{"compound": "monoclinic LiTaNb2O8", "space_group": "Cm", "method": "optB86b-vdW", "remark": "doubtful: it includes the strain energy of another functional's geometry", "energy of mixing from LiNb3O8 and LiTa3O8 in the Cm structure [meV/atom]": 6.865}